formula, symmetry, theory, calculated VBM–CBM gap [eV], experiment
hexagonal InGaO3, P63/mmc, HSE, 3.3, "InGaO3 (β-Ga2O3 type, C2/m): band gap 3.3 eV (approximate)"
CuZnGa, #216, r²SCAN, 0.0, -